NZr₂ [P3̄m1], neutral interstitial carbon atom (Cᵢ), 27-atom supercell, N-rich conditions / DFT (PBEsol) / defect formation energy: -2.17 eV
ordered ZnTe₀.₅S₀.₅ [P4̄m2] / hybrid DFT (HSE06) / theoretical band gap: 1.93 eV; vs lab value: ZnTe0.5S0.5 (alloy): band gap = 2.36 eV
ordered Cd₀.₂Zn₀.₈Se₀.₈Te₀.₂ [I4̄m2] / DFT (PBEsol) (remark: doubtful) / static permittivity: 11.2
MnFe2Ni9 [Cmmm] / LDA (VWN) / density of states within about 0.4 eV of the Fermi level: 0.914 states/eV per atom / spin polarisation near the Fermi level: -29.53 % / largest spin moment on one atom: 3.160 μB
CrRh8 [I4/mmm], (110) surface, 11.3 Å film / HISS / density of states within about 0.2 eV of the Fermi level: 0.758 states/eV per atom
AgCu₄Ge₃La₂ [P4̄m2] / r2SCAN+SOC / density of states within about 0.4 eV of the Fermi level: 0.382 states/eV per atom
FeTaTe₃ [P2₁/m], atomically thin sheet, 1 monolayer / DFT (LDA) (remark: doubtful) / spin polarisation near the Fermi level: 19.46 %
Al₄Co₃Pt [Im3̄m] / PET-OMat-S (machine-learned potential) / energy of formation: -0.65 eV/atom
ordered In₀.₂₅Al₀.₇₅P₀.₅Sb₀.₅ [R3m] / PBEsol+D3 / hole mass (harmonic mean over directions): 0.216 m_e
stannite Ag2CdGeSe4 [I-42m], (100) surface, 14.7 Å film / hybrid DFT (HSE06) / ionization energy: 6.39 eV
ordered CdSe₀.₅Te₀.₅ [I4̄2d], bismuth incorporated on the tellurium sublattice (Bi_Te), 1/8 substitution / DD-RSH-CAM / theoretical gap between filled and empty levels: 0.000 eV / largest spin moment on one atom: 0.324 μB
Al₆Co₂Cu₃Ni [P1] / hybrid DFT (HSE06) / density of states within about 0.4 eV of the Fermi level: 0.196 states/eV per atom / spin polarisation near the Fermi level: -11.10 % / largest spin moment on one atom: 1.383 μB
Ag₂Cu₄In₃PdSn₂ [Pm] / hybrid DFT (HSE06) / density of states within about 0.4 eV of the Fermi level: 0.305 states/eV per atom
orthorhombic SiS2 [Ibam], Cu substituting for Si, 1 in 12 / DFT (LDA) / net spin moment of the cell: 1.002 μB / largest spin moment on one atom: 0.184 μB
Pt₂Te₃ [R3̄c], gold incorporated on the platinum sublattice (Au_Pt), 1/12 substitution / rev-vdW-DF2 / density of states within about 0.4 eV of the Fermi level: 0.479 states/eV per atom
CdTaCu4 [F-43m] / DFT (PBEsol) / density of states within about 0.4 eV of the Fermi level: 0.716 states/eV per atom
Ni3Pd5Se8 [C2/m] / DFT (r2SCAN) / density of states within about 0.4 eV of the Fermi level: 0.585 states/eV per atom / energy of mixing from PdSe and NiSe in the P63/mmc structure: 14.91 meV/atom
BeS₂Zn, thin (112̄0)-oriented layer, around 7 Å thick, {110} surface in the parent cubic setting / hybrid DFT (HSE06) / electron affinity: 2.81 eV
YAlGeO5 [Pbam], F substituting for O (next to 2 Ge), 1 in 20 / r2SCAN0 / theoretical widest gap near the Fermi level: 4.315 eV / theoretical gap between filled and empty levels: 1.443 eV / net spin moment of the cell: 1 μB / largest spin moment on one atom: 0.126 μB
Cl₂Cs [I4/mmm], strontium incorporated on the cesium sublattice (Sr_Cs), 1/10 substitution / hybrid DFT (HSE06) (remark: doubtful: the cell's symmetry or starting geometry may have kept it from a lower structure) / substitution energy: -2.47 eV
AsClNbO₅Rb [P4/nmm] / hybrid DFT (HSE06) / lattice constant a: 6.681 Å / lattice constant c: 7.903 Å / density: 3.472 g/cm³ / mean distance to the nearest neighbour: 1.964 Å / shortest distance between two atoms: 1.679 Å
ordered Hf₀.₇₅Zr₀.₂₅Sb₀.₅As₀.₅ [P3m1], neutral arsenic vacancy (V_As) (next to 3 Hf and 3 Zr), 32-atom cell, μi = μi(pure element) / PET-OMat-S (machine-learned potential) / defect formation energy: 3.77 eV
Al₃CoCu₂Hf₂Zr(110) surface [Amm2], 3.7 Å thick film / DFT (r2SCAN) / electron affinity: 3.92 eV
Ga₄Ir₅Ru(110) surface [P4/mmm], 8.0 Å thick film / DFT (r2SCAN) / surface energy: 1.88 J/m2
La2Rh2In [P4/mbm] / optB88-vdW (remark: doubtful) / density of states within about 0.2 eV of the Fermi level: 0.580 states/eV per atom
Hg₂S₆SeZn₅ [P1], neutral mercury vacancy (V_Hg) (next to 2 S and 2 Se), cell size N_atoms = 28 / DD-RSH-CAM / theoretical widest gap near the Fermi level: 2.367 eV / theoretical gap between filled and empty levels: 2.367 eV
CaMg₈Pt₄Sr₂Y [Cm] / PET-OMat-S (machine-learned potential) / shear modulus (Hill average): 22.16 GPa / Young's modulus (Hill average): 57.52 GPa / highest zone-centre vibration of the computed cell: 258.6 cm⁻¹ / energy of mixing from SrCaMg4Pt2 and SrYMg4Pt2 in the Amm2 structure: 0.139 meV/atom / Poisson's ratio (Hill average): 0.298 / longitudinal speed of sound in a polycrystal: 3.704 km/s
Ba3Hf2MnO9 [P-3m1] / DFT (PBEsol) / net moment: 0.20 μB/atom
ordered In₀.₈₇₅Ga₀.₁₂₅As₀.₅Sb₀.₅ [Pm], silicon incorporated on the arsenic sublattice (Si_As) (site 1 of 4), 1/8 substitution / DFT (r2SCAN) / theoretical gap between filled and empty levels: 0.000 eV
Au₂NbZn₃ [P4/mmm] / DFT (r2SCAN) / energy of formation: -0.17 eV/atom
BaMg8Al4 [I4/mmm] / optB88-vdW / density of states within about 0.4 eV of the Fermi level: 0.361 states/eV per atom
SrCaNI [R3m], Sc substituting for Ca, 1 in 7 / DFT (PBEsol) (remark: doubtful) / net spin moment of the cell: 0.479 μB / largest spin moment on one atom: 0.018 μB